Computed values

Calculations on a surface Ru atom (bonded to O and 9 Ru, and to C and Ru of the adsorbate; 1.1 Å below the adsorbate-free surface's top heavy atom; one of 2 alike) beside the adsorbed product of the step Ru(dmbd)(CO)3 → Ru(dmbd)(CO)2* + CO* (dmbd = 2,3-dimethylbutadiene) on Ru(0001), with a quarter layer of O in hcp hollows (2×2) (coverage 0.99 per nm²) with r2SCAN ΔSCF on r2SCAN+rVV10 geometries (remark: its lab check passed, but had no case like this; the product may have lower forms) yield a Ru 3d5/2 core-level binding energy relative to EF (calibrated against one experimental peak) of 280.08 eV, a ruthenium 3d5/2 core-electron binding energy shift (ΔCEBE) from the same level in the substrate of 0.08 eV, a Ru 3d5/2 initial-state shift vs. the substrate line of 0.10 eV and a final-state component of the Ru 3d5/2 CLS (referenced to the substrate line) of -0.02 eV.